Simulation summary

[r2SCAN meta-GGA] CoNi5Pd2 [Immm]: Co 3d orbital occupancy per atom = 7.7, occupied Co 3d band centre relative to EF = -3.16 eV, Ni 3d orbital occupancy per atom = 8.8, occupied Ni 3d band centre relative to EF = -2.20 eV, Pd 4d orbital occupancy per atom = 9.3, occupied Pd 4d band centre relative to EF = -3.09 eV
[r2SCAN meta-GGA] Ti₅Rh₄Ir [P4/mmm]: interband ε2 at 0.5 eV = 52, interband ε2 at 0.75 eV = 34, interband ε2 at 1 eV = 26, interband ε2 at 1.25 eV = 29, interband ε2 at 1.5 eV = 29, interband ε2 at 2 eV = 22
[r²SCAN+rVV10] ordered Cs₂RbSb₀.₅As₀.₅ [P6̄m2]: atomic volume = 48.2 Å³ per atom
[r2SCAN meta-GGA] YbNiIn₄ [Cmcm]: mean Bader atomic volume of ytterbium = 18.1 Å^3, mean Bader atomic volume of nickel = 16.6 Å^3, mean Bader atomic volume of indium = 24.2 Å^3
[HSE06 hybrid DFT] Li₂DyIO₆ [R3̄] (remark: 4f levels left out): calculated band-gap energy = 4.90 eV
[r2SCAN meta-GGA] RbCuH₂ [Fd3̄m]: atomic volume = 14.6 Å³ per atom
[r2SCAN meta-GGA] IrIn₄S [Imma]: formation energy from the elements = -0.32 eV/atom
[r2SCAN meta-GGA] Hf2NbZn [P4/mmm]: bare conduction-electron plasma energy Ep = 4.30 eV, minimum principal-axis bare plasma energy ħω_p,min = 3.96 eV, lowest plasmon energy = 6.89 eV, −ε′/ε″ (633 nm) = 0.06, solar absorptance αs (opaque) = 39 %, visible light transmittance of a 10 nm film = 21 %
[r2SCAN meta-GGA] La2Pt4Ga3 [Cmce]: intensity reflection coefficient at 450 nm = 46 %, intensity reflection coefficient at 550 nm = 48 %, intensity reflection coefficient at 633 nm = 52 %, intensity reflection coefficient at 650 nm = 53 %
[HSE06 hybrid DFT] LaPt₂Sb [Pnma]: calculated band-gap energy = 0.00 eV
[r2SCAN meta-GGA] YPtCu₄ [F4̄3m]: dip position in the reflection spectrum = 540 nm, reflectance at the dip minimum = 41 %
[r²SCAN+rVV10] CsLa₃CCl₆ [C2/m]: CBM effective mass = 0.49 m_0